Within HISS, a vacant O site near the interface of the HfO$_2$/SiO$_2$ stack on the (001) face of Si (within amorphous SiO$_2$, 0.4 Å from interface 3 (second SiO$_2$/HfO$_2$ boundary), site bound to 2 Hf + 1 Si) (remark: one site in one model; one charge is only metastable; the same calculation in HSE06 missed its lab check) is found to have an E(+1/0) − E$_V$, with E$_V$ of Si of -1.26 eV.
an interstitial H atom near the interface of a Si$_3$N$_4$ layer on Si(111) (depth of 3.1 Å in amorphous Si$_3$N$_4$ from interface 2, 2 Si neighbor(s) in charge state +1, 1 Si neighbor(s) in charge state -1) was studied in TASK (remark: one site in one model; includes a wider rearrangement of the stack; not converged with the cell's size; its depth differs with its charge; the same calculation in HSE06 missed its lab check), where its E(+1/-1) − E$_V$, with E$_V$ of Si equals 0.95 eV.